Simulation summary

crystal; space group; case; functional; remark; result
alpha-Al2O3; -; vacancy–germanium complex (V_{O}–Ge_{Al}), net spin 1 μB at charge 0 and 0 μB at charge -1; HSE06 + one-dimensional multiphonon theory; "depends on where the coupling is taken; such values missed their lab check badly, and real capture can be far faster"; "direct multiphonon capture cross-section at 300 K (electron capture at charge 0) 4.3e-16 cm²; direct multiphonon capture cross-section at 150 K (electron capture at charge 0) 4.4e-16 cm²; direct multiphonon capture cross-section at 450 K (electron capture at charge 0) 5.3e-16 cm²; direct multiphonon capture coefficient at 300 K (electron capture at charge 0) 8.1e-09 cm³/s; activation energy of the capture cross-section near 300 K (electron capture at charge 0) 0.01 eV"
ZrN; Fm-3m, #225; calcium diffusion by exchange with a vacancy, on Zr's site, paired with a vacancy of Zr; RPBE on r2SCAN geometries; "not checked against measurements; activation energies built on it missed their lab check"; "migration barrier (in all three dimensions) 4.15 eV; top of the highest hop in which the guest moves (above the lowest guest-vacancy pair) 3.08 eV"
trimethylsilylated amorphous SiO2 (2.1 OSiMe3 and 2.1 OH per nm²); -; recoil ejection of Si(OH)2 from the surface, kick along the outward normal to the group Si(OH)2 as a whole, which has 2 Si-O bonds to the surface and whose Si lies 4.83 Å below the highest atom, 1.45 nm² cell at 0 K; r2SCAN; a learned potential made the glass; "mean length of its Si-O bonds to the surface (before the kick) 1.63 Å; mean Si-O bond length within the group (before the kick) 1.60 Å; mean O-H bond length within the group (before the kick) 0.97 Å; total Bader charge of the group (before the kick) 1.60 e; Bader charge of the kicked Si (before the kick) 3.22 e; mean Bader charge of the O bonded to it (before the kick) -1.62 e"
Ta; P4_2/mnm, #136; bound vacancy–sulfur pair, the lowest of the inequivalent Ta sites; r2SCAN; "not checked against measurements; includes the vacancy's move to another kind of site"; "log10 of the vacancies per host atom needed to trap half of the S (100 °C) -43.5; log10 of the vacancies per host atom needed to trap half of the S (400 °C) -24.3; log10 of the vacancies per host atom needed to trap half of the S (800 °C) -15.5"
gaseous Ni(Me-amd)2; -; Me-amd: N,N'-dimethylacetamidinate; r2SCAN-D4//ωB97X-D3(BJ); -; energy of the triplet relative to the singlet 35.5 kJ/mol
clean TiN(100) surface after addition of 8.4 Cl/nm²; -; recoil ejection of TiCl from the surface, kick along the outward normal to the group TiCl as a whole, which has 5 Ti-N bonds to the surface and whose Ti lies 2.21 Å below the highest atom, 0.71 nm² cell at 0 K; r2SCAN molecular dynamics; "not checked against measurements; the threshold for a recoil of one of its atoms alone could be quite different"; "threshold recoil energy 10.4 eV; ratio of the threshold recoil energy to the frozen-atom removal energy 1.32"
the product complex of the gas-phase ligand exchange Rh(hfac)(CO)2 + BH3 → RhH(CO)2 + BH2OC(CF3)(CHC(CF3)(O)); -; "singlet; hfac: hexafluoroacetylacetonate"; PW6B95-D3(BJ)//ωB97X-D3(BJ); not checked against measurements; enthalpy at 298 K relative to the separated reactants -78.9 kJ/mol
(100) surface of Si0.5Ge0.5 with each dimer capped by OH at silicon and H at germanium, the groups alternating sides along the row; -; "Zr atom (in C11H24N3Zr; bonded to 3 N and 5 C, and to O of the surface) of reacted ZrCp(NMe2)3 (turned into C11H24N3Zr (with H from the slab, on O)), coverage 0.82 per nm²"; r2SCAN+rVV10; "one random arrangement of the alloy; other products may be lower"; "shortest bond length Zr-N 2.09 Å; longest bond length Zr-N 2.43 Å; shortest bond length Zr-C 2.53 Å; longest bond length Zr-C 2.59 Å; bond length Zr-O (to the surface) 2.08 Å; height above the adsorbate-free surface's top heavy atom 2.1 Å"
amorphous HfO2 with 6.7 OH per nm², then modified (added HCl: 0.8 per nm²); -; recoil ejection of HfCl from the surface, kick along the outward normal to the group HfCl as a whole, which has 6 Hf-O bonds to the surface and whose Hf lies 3.26 Å below the highest atom, 1.19 nm² cell at 0 K, one trajectory after a recoil of 20.41 eV; r2SCAN molecular dynamics; "may be off, as the trajectory didn't conserve energy well; a learned potential made the glass"; "angle of its flight from the normal (as the HfClO(OH) comes clear) 24 degrees; kinetic energy of its lateral motion (as the HfClO(OH) comes clear) 0.35 eV; kinetic energy of its rotation and vibration (as the HfClO(OH) comes clear) 0.97 eV; kinetic energy of the slab (as the HfClO(OH) comes clear) 2.88 eV; largest displacement in the slab (as the HfClO(OH) comes clear) 4.61 Å"
molybdenum-doped In2O3 (Ia-3) containing 9.5×10²⁰ cm⁻³ of substitutional Mo_In (3.12% of that sublattice); -; periodic array of neutral dopants, site beside 6 O, at the undoped r2SCAN lattice, site symmetry -3, no spin-orbit coupling; r2SCAN; "not checked against measurements; another form is close in energy, and other methods may prefer it; dopant states pin the Fermi level, so the carrier count is an estimate"; "band velocity relative to the undoped band's (corrected for the array's band folding, conduction band, at the level that 0.5 electrons per dopant would reach) 0.96; spectral weight kept by the unfolded band (conduction band, at the level that 0.5 electrons per dopant would reach) 96 %; share of the band on Mo (conduction band, at the level that 0.5 electrons per dopant would reach) 1.9 %; share of the band on the replaced atom before doping (conduction band, at the level that 0.5 electrons per dopant would reach) 1.9 %"
4H-SiC(0001), with one OH on each top Si atom; -; "band of the Si-O stretch of OH bonded to Si (mixed with the bend of OH bonded to Si; motion of the slab's own bonds; 9 modes per cell) at the reacting site after the step O-H* + HfCl4 → O-HfCl3* + HCl, 1.0 nm² cell"; PBEsol; "not checked against measurements; an idealized termination; the product may have lower forms; rough, from few k-points"; infrared intensity (per cell, summed over both in-plane directions) 360 km/mol
antipolar orthorhombic (Pbca) ZrO2 doped with 6.25 cat.% Ga, charge-compensated by oxygen vacancies on 1.56% of the O sites; -; clamped to the polar phase's (111) plane at -1% biaxial strain, in its own lowest orientation, one quasi-random Zr30Ga2O63 cell; LDA; not checked against measurements; "shortest edge of the pseudocubic cell 4.959 Å; middle edge of the pseudocubic cell 5.015 Å; longest edge of the pseudocubic cell 5.171 Å"
Al3Sc; Pm-3m, #221; L12 structure, in tension along [211], other stresses relaxed; PBEsol; -; true tensile stress (at 15% tensile strain) 12.9 GPa
the aqueous cleavage of the Ge-O bond of GeF3-OSi(OH)3 (a cluster model of a silicate of Ge) by HCl; -; 3 further explicit waters, etchant at 1 mol/L, its parts already together, associative path; LC-ωPBE-D3(BJ)/SMD//B3LYP-D4; "this method missed its lab check; the change with temperature is unreliable"; log10 of the Eyring rate per bond in s⁻¹ (80 °C, 1 mol/L of preassociated etchant) 8.2
tetragonal SrTiO3; I4/mcm, #140; platinum at the titanium position, charge -1, spin 1/2, about C1 symmetry, nucleus: O with 1 Ti at 1.79 Å, 1 Pt at 2.17 Å and 3 Sr at 2.54 to 2.77 Å, 2.17 Å from the atom with the most spin; HSE06; some of the distortion may be the host's own; net p spin on the atom (in its PAW sphere) 0.085 electrons
bare ruthenium (0001) substrate; -; band of the in-plane vibration of H bonded to three Ru (2 modes per cell) at the reacting site after the step Pt(MeCp)Me3 → C9H15Pt* + H* (Pt(MeCp)Me3 dissociates at a C-H bond of the ring's methyl), 1.0 nm² cell; PBEsol; "not checked against measurements; the product may have lower forms"; infrared intensity (per cell, field normal to the surface) 0.0 km/mol
Nb5B6; Cmmm; with the a axis shorter than b; TASK; not checked against measurements; "product ρλ of resistivity and mean free path (constant mean free path, along a) 11.6 ×10⁻¹⁶ Ω m²; product ρλ of resistivity and mean free path (constant mean free path, along b) 12.4 ×10⁻¹⁶ Ω m²; product ρλ of resistivity and mean free path (constant mean free path, along c) 14.2 ×10⁻¹⁶ Ω m²; product ρλ of resistivity and mean free path (constant mean free path, averaged over directions) 12.6 ×10⁻¹⁶ Ω m²"
Si(110), with one H on each top Si atom; -; etch step (*Si)(*SiH)2Si(OCH3) + H2O(g) → (*Si)(*SiH)Si(OCH3)(OH) + *SiH2 (H2O breaking the Si-Si chain bond), 1.25 nm² cell; rev-vdW-DF2//r2SCAN+rVV10; r2SCAN+rVV10 missed its lab check on barriers; "activation barrier (from the adsorbed state) 1.97 eV; transition-state energy (relative to the separated reactants) 1.78 eV; reverse barrier 1.41 eV; overall barrier (largest rise from any state to a later one) 1.97 eV"
amorphous InGaZnO4 with 6.9 OH/nm²; -; "band of the C-C stretch of CH3 bonded to C (mixed with the rock of CH3 bonded to C; antisymmetric N-C stretch of CH2 bonded to C and N; the higher in wavenumber of 2 such; one mode per cell) at the reacting site before the step O-SiH2(NEt2)* + H2O → O-SiH2(OH)* + HNEt2 (earlier: SiH2(NEt2)2 binds at O-H and loses NEt2 as HNEt2), 1.2 nm² cell"; r2SCAN+rVV10; "not checked against measurements; one small patch, and a learned potential made the glass"; infrared intensity (per cell, field normal to the surface) 2.1 km/mol
one Sc atom on suspended single-layer 1H-WS2 with a pair of neighbouring V_S in the upper face; -; -; rev-vdW-DF2 on r2SCAN+rVV10 geometries; the same calculation in r2SCAN+rVV10 missed its lab check; "binding energy (at its deepest site, against the free atom, positive if bound) 4.84 eV; energy relative to the free atom (at the transition state for passing through) 0.22 eV; energy relative to an adatom on the pristine sheet (at its deepest site) -3.03 eV; energy relative to an adatom on the pristine sheet (at the transition state for passing through) 2.03 eV"
single lead atom on the (100) face of tungsten; -; -; transition-state theory on RPBE with r2SCAN+rVV10's prefactor; the same calculation in r2SCAN+rVV10 missed its lab check on barriers; "rate per path of hopping in the second easiest direction (25 °C) 0.00083 s⁻¹; rate per path of hopping in the second easiest direction (100 °C) 1.1 s⁻¹; rate per path of hopping in the second easiest direction (250 °C) 4000 s⁻¹; rate per path of hopping in the second easiest direction (400 °C) 380000 s⁻¹"
cubic Y2O3; Ia-3; Ni on Y's site, on the Y site with 6 O neighbours at a mean 2.28 Å, net spin 2 μB at charge -1 and 1 μB at charge -2, in a metastable form at charge -1; HISS; such values missed their lab check; vertical photoionization energy (electron release from charge -2) 2.96 eV
HfZrO4; Pc, #7; yttrium–aluminum complex (Y_{Zr}–Al_{Zr}), polar orthorhombic phase, Hf and Zr in alternate (001) planes, charge -1, spin 1/2, about C1 symmetry, nucleus: Zr with 7 O at 2.06 to 2.25 Å, 3.6 Å from the atom with the most spin; PBEsol on HSE06 geometries; "this charge is never the stable one; the isotropic part is numerically unsure by about 3 MHz; the isotropic part lacks core polarization"; isotropic ⁹¹Zr hyperfine coupling a 5.79 MHz
wurtzite ZnS with Cd on 16.7% of the cation sites; -; stress-free, one quasi-random Zn40Cd8S48 cell; r2SCAN+rVV10; -; "mean Born effective charge of Zn (perpendicular to c) 1.95 e; mean Born effective charge of Zn (along c) 2.04 e; mean Born effective charge of Cd (perpendicular to c) 2.05 e; mean Born effective charge of Cd (along c) 2.15 e; mean Born effective charge of S (perpendicular to c) -1.96 e; mean Born effective charge of S (along c) -2.06 e"